According to TASK, a complex of one oxygen vacancy and 2 hydrogen atoms near the interface of HfO2 on Si(001) (depth 6.5 Å into a-HfO2 above interface 1, the upper Si(001) face) (remark: one site in one model; a metastable level in HSE06; the passivant doesn't stay bonded at the defect; an unsure charge correction; its depth differs with its charge; the same calculation in HSE06 missed its lab check) has a defect level (+4/+3) above EV of silicon of 0.49 eV.
According to r2SCAN+rVV10 with PBEsol's Born charges and ε∞, perovskite (BaTiO3)_8 containing 1 substitutional Zn at Ba positions (T = 0 K, single domain, constant-strain conditions, stress-free P4mm geometry, pseudo-cubic c ≥ b ≥ a) (remark: this method missed its lab check; the cell is polar, so this may be a frozen ferroelectric's response) has a mean zero-frequency dielectric permittivity ε(0) of 128, an εa(0) of 183, a static relative permittivity along the b axis of 183 and a static dielectric tensor component εcc of 17.7.
According to r2SCAN+rVV10, bilayer MoSSe with the Se–Se interface (S–Mo–Se/Se–Mo–S) and AbA BcB stacking (+2% equibiaxial strain, bottom-up stacking notation, uppercase anions) (remark: not checked against measurements) has a valence-band maximum (VBM) at Γ vs. vacuum above the slab of -5.933 eV, a layer 1 character of the valence-band maximum (bottom layer = 1) of 44 %, a layer 2 character of the valence-band maximum (bottom layer = 1) of 56 %, a vacuum-aligned CBM at K (top-side vacuum reference) of -4.914 eV, a CBM weight on layer 1 from the bottom of 100 % and a CBM weight on layer 2 from the bottom of 0.00 %.
According to r2SCAN on r2SCAN+rVV10 geometries, a C atom (in C6H18N3Ti; bonded to 3 H and N; 2.9 Å above the adsorbate-free surface's top heavy atom) of reacted TiCp(NMe2)3 (split into C6H18N3Ti (on Si and Ti) and C5H5 (on Ti)) on bare (001) surface of C54-TiSi2 (adsorbate coverage of 0.64 per nm²) (remark: the thin slab distorts; the surface is metastable, as it has a lower form; other products may be lower) has a ground-state q_Bader(C) of 0.29 e, a Bader charge of C with the core hole (hole charge included) of -0.81 e and an extra electrons in the adsorbate's Bader volumes with the core hole relative to the ground state (overestimate of charge transfer) of 0.67.
At the optB88-vdW//rev-vdW-DF2 level, the reaction MoOCl4(g) + 3 SiH4(g) → MoSi2(s) + SiCl4(g) + 5 H2(g) + H2O(g) (remark: this method missed its lab check, putting depositions too far uphill) shows a reaction energy (electronic) of -3.48 eV, a ΔrG at 200 °C, pi = 1 bar for every gas of -4.84 eV, a ΔrG at 300 °C, pi = 1 bar for every gas of -5.12 eV and a ΔrG at 400 °C, pi = 1 bar for every gas of -5.42 eV.
At the HSE06 level, an Al–H defect pair (Al_La–H_i) in hexagonal lanthana (charge 0, spin 1/2, about C1 symmetry, nucleus: La with 7 O at 2.41 to 2.99 Å, 3.8 Å from the atom with the most spin) (remark: this charge is never the stable one; the cell is far too small for this state; the isotropic part lacks core polarization) shows a ¹³⁹La isotropic hyperfine coupling constant of 30.2 MHz and a ¹³⁹La dipolar hyperfine term A_dip (A∥ = A_iso + 2A_dip) of 9.91 MHz.
At the r2SCAN level, a Ga atom (bonded to 6 O; 2.41 Å from the defect) at interstitial H (charge -1; as a hydroxyl; nearest metals Ga at 2.4 Å, In at 2.6 Å, In at 2.7 Å, In at 2.8 Å and In at 2.9 Å) in amorphous ternary oxide containing indium and gallium in a mole ratio of 3 to 1 (remark: not checked against measurements; a learned potential made the glass; metals trap two of the electrons, and in HSE06 such forms are almost never as stable as charge +1; includes a lasting rearrangement of the glass; without the cell's charged background, about 0.2 eV higher per unit of positive charge; with the core hole its sign may differ) shows an initial-state Ga 1s core-level binding energy shift relative to the Ga average in the defect-free film of -0.20 eV and a Ga 1s BE shift (initial state only, same atom, defective minus pristine) of 0.32 eV.
At the ωB97M-V//r2SCAN+rVV10 level, the reaction O-H* + Cu(acac)2 → O-Cu(acac)* + Hacac (first ligand exchange) on hydroxylated monoclinic HfO2(-111), with 2.3 terminal OH and 2.3 bridging OH per nm² (1.31 nm² cell) (remark: r2SCAN+rVV10 missed its lab check on barriers; a higher saddle may lie on the way; a lower path may exist; crowded by its periodic images) shows an Ea from the adsorbed state of 1.23 eV, an apparent barrier referenced to separated reactants of -1.40 eV and a reverse barrier from the adsorbed products of 0.10 eV.
According to PBEsol, the W impurity on the (0001) surface of Ru (ruthenium metal) (#194) (unreconstructed vicinal (01-19) surface with alternating A and B steps, mean terrace width 10.5 Å, W substituting for an edge Ru atom of the close-packed B step (triangular microfacet), one W per 8.1 Å of step length) has a height h above the ideal (unrelaxed) step edge of -0.13 Å, a Δx from the unrelaxed step edge (+x towards the lower terrace) of -0.08 Å and a minimum W-Ru distance of 2.48 Å.
At the transition-state theory on rev-vdW-DF2//r2SCAN+rVV10 level, the reaction SiH3* → SiH2* + H* (decomposition of an adsorbed fragment; the group's H moves to a surface Si atom that is three or more bonds from its site, and its Si atom bonds to a surface Si atom that is two bonds from its site) at the two atoms of one dimer (Si-SiH3 and Si-H) on otherwise bare Si(001)-(2×1) strained −1.5% in plane (in-plane supercell area 2.29 nm²) (remark: r2SCAN+rVV10 missed its lab check on barriers; a bare dimer is flat rather than buckled in some state; a spin crossing wasn't calculated; its electronic state is in doubt) shows a log10 of the rate constant in s⁻¹ at 400 °C of 3.7, a log10 of the rate constant in s⁻¹ at 600 °C of 5.7, a log10 of the rate constant in s⁻¹ at 800 °C of 7.0 and a log10 of the rate constant in s⁻¹ at 1000 °C of 7.9.
According to PBEsol on HSE06 geometries, the mean line of the regular Hf atoms inside the amorphous HfO2 in a stack of HfO2/SiO2 on Si0.5Ge0.5(001) strained to Si (remark: one small model of the interface; the alloy is an ordered stand-in; the frozen core made Hf's shifts 21% too large in test molecules) has a std. dev. over atoms of the initial-state Hf 4f BE shift of 0.19 eV.
At the HSE06 level, a Si vacancy with added H near the interface of HfSiO4 on Si(001) (3.1 Å into the Si from interface 1, the upper (001) face of Si against HfSiO4) (remark: one site in one model; its depth differs with its charge; this method missed its lab check) shows a defect level (+1/0) above EV of silicon of 0.25 eV.
At the HSE06 level, O-site N near the a-SiO2/a-InGaZnO4 interface (0.8 Å from interface 1 in a-InGaZnO4, coordinated by 1 Ga, 1 In and 1 Si) (remark: one site in one model) shows a M_tot (spin) for charge state +2 of 1 μB, a closest-neighbor bond length of the N atom, to O, charge state +2 of 1.302 Å, an IAO charge of the N atom, charge state +2 of -0.27 e and a largest atomic Hirshfeld spin population, on N, charge state +2 of 0.57 μB.
At the r2SCAN+rVV10 level, monoclinic (P21/c) Hf0.5Zr0.5O2 with Sr on 3.12% of the cation sites and compensating vacancies on 1.56% of the O sites (clamped to the polar phase's (001) plane at -2% biaxial strain, in its own lowest orientation, one quasi-random Zr16Hf15SrO63 cell) (remark: not checked against measurements) shows a relative energy with respect to the ferroelectric Pca2_1 film of -15.4 meV per formula unit.
At the harmonic transition-state theory on rev-vdW-DF2 level, NH3* + Br* → NH2* + HBr* over Mo(321) at an Br precoverage of 6.3 per nm² (slab cell with a surface area of 1.11 nm²) (remark: this method missed its lab check on clean surfaces' barriers; the layer rearranges into a higher form than its reference, and a lower one may exist) shows a lg(kf/s⁻¹) at 200 °C, site-normalised, unit coverages of -3.7, a lg(kf/s⁻¹) at 300 °C, site-normalised, unit coverages of -0.8 and a lg(kf/s⁻¹) at 400 °C, site-normalised, unit coverages of 1.2.
According to rev-vdW-DF2//r2SCAN+rVV10, the reaction O-H* + Zr(NEt2)4 → O-Zr(NEt2)3* + HNEt2 (first ligand exchange) on hydroxylated monoclinic ZrO2(-111), with 4.5 bridging OH per nm² (1.33 nm² cell) (remark: not checked against measurements; includes a rearrangement after desorption) has a volatile by-product desorption energy of -0.07 eV.